formula & space group & theory & lowest q = 0 optical phonon frequency ν$_{opt}$ (minus sign if imaginary) [cm^-1] \\
\hline
ZrHfCN & P3m1 & PBEsol & 102.0 \\
Cr$_{4}$Mo$_{3}$V$_{2}$ & P-3m1 & PBEsol & 154.1 \\
Sn$_{2}$In$_{3}$RhSc$_{3}$ & P-62m & PET-OMAD-S (machine-learned potential) & 68.44 \\
Hg$_{3}$Cd$_{2}$STe$_{4}$ & Cm & Stillinger-Weber (force field) & 37.76 \\
AlZn$_{3}$La & I4mm & SevenNet-l3i5 (machine-learned potential) & 48.71 \\
MgBaS$_{2}$ & Pnma & PBEsol & 25.62 \\
Ga$_{3}$RhY$_{2}$ & P6$_{3}$/mmc & PET-OMAD-S (machine-learned potential) & 80.34 \\
TiZr$_{4}$C$_{5}$ & I4/mmm & PBEsol & 125.5 \\